| Formula | Symmetry | Functional | Lowest zone-center optical phonon frequency (negative if imaginary) [1/cm] |
|---|---|---|---|
| NbCr2Si6 | No. 21 | MACE-MPA-0 (machine-learned potential) | 180.8 |